rhombohedral Al2 C3 Mn5 (space group R-3m); r2SCAN; formation energy per atom: -0.2 eV/atom